crystal, case, functional, remark, initial-state O 1s core-level binding energy shift relative to the O average in the defect-free film [eV], "ΔE_B(O 1s, initial state) with respect to the same site in the defect-free cell [eV]"
amorphous InGaZnO4 quenched at 3 K/ps, "O atom (bonded to 2 In, 1 Ga and 1 Zn; 3.05 Å from the defect) at an O vacancy holding two H (charge +2; as one H on metal and a hydroxyl; the missing O was bonded to 3 In and 1 Zn; nearest metals In at 2.1 Å, In at 2.1 Å, In at 2.6 Å, Zn at 2.7 Å and Ga at 3.2 Å)", r²SCAN, "not checked against measurements; a learned potential made the glass; without the cell's charged background, about 0.2 eV higher per unit of positive charge; with the core hole its sign may differ", 0.16, 0.04